the Fe5O8(110) surface (C2/m) (d_slab = 9.5 Å) was studied in r²SCAN, where its mean NN distance equals 1.874 Å, its slab thickness d between the centres of the outermost atoms equals 8.592 Å and its shortest interatomic distance d_min equals 1.748 Å.

the CaMgSi2P4(100) surface (I-4) (d_slab = 15.8 Å) was studied in GGA-PBEsol, where its mean NN distance equals 2.324 Å, its slab thickness d between the centres of the outermost atoms equals 15.56 Å and its shortest interatomic distance d_min equals 2.160 Å.

Within GGA-PBEsol, the Ba2HfO4(001) surface (I4/mmm) (d_slab = 13.3 Å) is found to have a mean NN distance of 2.263 Å, a slab thickness d between the centres of the outermost atoms of 10.85 Å and a shortest interatomic distance d_min of 2.053 Å.

Within GGA-PBEsol, the NaDySe2(11-20) surface (R-3m) (d_slab = 4.1 Å) is found to have a mean NN distance of 2.727 Å, a slab thickness d between the centres of the outermost atoms of 2.297 Å and a shortest interatomic distance d_min of 2.679 Å.

the ScZr2Ni2(100) surface (P4/mbm) (d_slab = 14.5 Å) was studied in r²SCAN, where its mean NN distance equals 2.598 Å, its slab thickness d between the centres of the outermost atoms equals 12.72 Å and its shortest interatomic distance d_min equals 2.501 Å.

The (0001) surface of Mg3BN3 (P63/m) (8.9 Å film) was studied in HSE, where its mean NN distance equals 1.744 Å, its slab thickness d between the centres of the outermost atoms equals 6.992 Å and its shortest interatomic distance d_min equals 1.498 Å.

the Mg5PdCu4(110) surface (P4/mmm) (d_slab = 6.6 Å) was studied in r²SCAN, where its mean NN distance equals 2.641 Å, its slab thickness d between the centres of the outermost atoms equals 4.607 Å and its shortest interatomic distance d_min equals 2.556 Å.

Within HSE06+D3, a 2D sheet of Sb6SSe3Te5 (Cm) (2 monolayers) is found to have a mean NN distance of 2.800 Å, a vertical distance between the top and bottom atoms of 17.45 Å and an average layer spacing d_avg of 10.12 Å.